Calculated properties

Within r2SCAN-D4/SMD//B3LYP-D4 with no outer waters and a literature proton hydration energy, the reaction [Y(C2H6O7P2)(H2O)7]⁺ ⇌ [Y(C2H5O7P2)(H2O)6] + H2O + H⁺ in aqueous solution (ligand, in any protonation state: 1-hydroxyethane-1,1-diphosphonate) (remark: the same calculation in ωB97M-V/SMD missed its lab check; the method's mean absolute error on like measurements is 4.0 log units) is found to have an ionisation constant pKa at 25 °C of 3.6.
the aqueous deprotonation reaction [Au(NH2OH)(H2O)]⁺ → [Au(NH2OH)(OH)] + H⁺ (ligand, in any protonation state: hydroxylamine) was studied in r2SCAN-D4/SMD//B3LYP-D4 with 12 explicit outer waters (remark: the same calculation in ωB97M-V/SMD missed its lab check; the method's mean absolute error on like measurements is 2.6 log units), where its ionisation constant pKa at 25 °C equals 4.8.